| compound | space group | theory | result | experiment |
|---|---|---|---|---|
| Na6CuF8 | I4/mmm | r²SCAN+U | magnetisation 0.061 T | - |
| monoclinic CaCu$_2$Eu$_2$O$_6$ | C2/c | r²SCAN | magnetisation 1.18 T; spin polarisation at Fermi level 100 % | - |
| Ag2PbNpCl8 | P-1 | r²SCAN+rVV10 | magnetisation 0.11 T | - |
| rhombohedral AmO$_{12}$Sb$_5$ | R-3m | r²SCAN | magnetisation 0.28 T | - |
| rhombohedral Ba$_2$Li$_2$O$_6$Pt | R-3m | r²SCAN | magnetisation 0.16 T; spin polarisation at Fermi level -100 % | - |
| tetragonal Heusler FeRh$_2$Sn | - | r²SCAN | magnetisation 0.80 T; spin polarisation at Fermi level -8 % | saturation moment per atom = 0.925 μB (tetragonally distorted Heusler, 4.2 K) |
| orthorhombic AlSi$_2$Y$_6$ | Immm | r²SCAN | magnetisation 0.014 T; spin polarisation at Fermi level -4 % | - |
| trigonal Co$_3$La$_7$Y | P3m1 | r²SCAN | magnetisation 0.016 T; spin polarisation at Fermi level 2 % | - |
| triclinic MgO$_{12}$W$_4$ | P1 | r²SCAN+U | magnetisation 0.030 T; spin polarisation at Fermi level 21 % | - |
| tetragonal InLa$_5$Zn$_4$ | P4/mmm | r²SCAN | magnetisation 0.015 T; spin polarisation at Fermi level 0.0 % | - |
| rhombohedral CoMn$_3$O$_8$ | R-3m | r²SCAN+U | magnetisation 0.90 T | - |
| monoclinic AgCl$_8$K$_2$Pu | P2/m | r²SCAN+rVV10 | magnetisation 0.097 T | - |
| orthorhombic NNi$_3$Pd | Cmmm | r²SCAN | magnetisation 0.21 T; spin polarisation at Fermi level -35 % | - |
| cubic F$_6$Fr$_2$GdNa | Fm-3m | r²SCAN | magnetisation 0.42 T | - |
| monoclinic O$_6$PdScSr$_2$ | P2$_1$/c | r²SCAN | magnetisation 0.092 T; spin polarisation at Fermi level -94 % | - |
| Ca3YMg4 | P4/mmm | r²SCAN | magnetisation 0.018 T; spin polarisation at Fermi level -5 % | - |
| monoclinic PaSe$_6$Tl$_2$U$_2$ | C2/m | r²SCAN+rVV10 | magnetisation 0.23 T | - |
| Fe2GaCl8 | Cm | r²SCAN+U+rVV10 | magnetisation 0.38 T | - |
| monoclinic O$_8$TlV$_2$W | C2/m | r²SCAN+U | magnetisation 0.057 T; spin polarisation at Fermi level 100 % | - |
| hexagonal Nb$_2$SSe$_3$ | P-6m2 | r²SCAN+rVV10 | magnetisation 0.15 T; spin polarisation at Fermi level -56 % | - |
| tetragonal Al$_3$Ni$_{12}$W | P4/mmm | r²SCAN | magnetisation 0.072 T; spin polarisation at Fermi level -53 % | - |
| triclinic Mn$_8$WZr$_3$ | P1 | r²SCAN | magnetisation 0.30 T; spin polarisation at Fermi level -10 % | - |
| monoclinic Bi$_6$CoO$_{16}$S$_2$ | C2 | r²SCAN+U | magnetisation 0.096 T | - |
| monoclinic F$_6$Tl$_3$W | C2/m | r²SCAN+U | magnetisation 0.18 T | - |
| CrFeAl2 | Fm-3m | r²SCAN | magnetisation 0.74 T; spin polarisation at Fermi level -37 % | - |
| Sr4Ru4O11 | Pm | r²SCAN | magnetisation 0.39 T; spin polarisation at Fermi level -95 % | - |
| rhombohedral CrO$_{24}$P$_6$Sb$_3$ | R3 | r²SCAN+U | magnetisation 0.079 T | - |
| tetragonal Ni$_6$Se$_2$Sn | I4mm | r²SCAN | magnetisation 0.015 T; spin polarisation at Fermi level 23 % | - |
| hexagonal CaIn$_3$Y$_5$ | P6$_3$/mcm | r²SCAN | magnetisation 0.080 T; spin polarisation at Fermi level 59 % | - |
| hexagonal FeMo$_2$Ni$_3$ | P6$_3$/mmc | r²SCAN | magnetisation 0.91 T; spin polarisation at Fermi level 24 % | - |
| rhombohedral CeLi$_4$P$_2$ | R-3m | r²SCAN | magnetisation 0.14 T; spin polarisation at Fermi level 4 % | - |
| La4CoO8 | C2/c | r²SCAN+U | magnetisation 0.064 T | - |